Simulation summary

The (001) surface of Li2TiF6 (P42/mnm) (18.1 Å film) was studied in r2SCAN+D3(BJ)-ATM, where its computed band gap equals 5.14 eV.